Calculated properties

Mg-La-Sn compound MgLa9Sn2 (space group P4/mmm) by HSE (remark: doubtful: the average over energy may be far from the value at the Fermi level itself, and can even change the other way) => DOS within ~0.4 eV of EF 1.050 states/eV per atom
orthorhombic PtSi, Ag dopant on a Si site (Ag_Si), on 1 of 16 sublattice sites by r²SCAN => DOS within ~0.4 eV of EF 0.206 states/eV per atom
Cr2Ti2NbN5 (chromium titanium niobium nitride) (space group I4mm), neutral Cr vacancy (V_Cr) (site 2 of 2), supercell of 50 atoms by GGA-PBEsol (remark: not the ground state) => DOS within ~0.4 eV of EF 0.514 states/eV per atom, near-EF spin polarization 25.22 %, maximum site-projected spin moment 2.046 μ_B
Sc2SeS (space group P63/mmc), neutral Se vacancy, 32-atom cell by SOGGA (remark: doubtful: the average over energy may be far from the value at the Fermi level itself, and can even change the other way) => DOS within ~0.4 eV of EF 0.445 states/eV per atom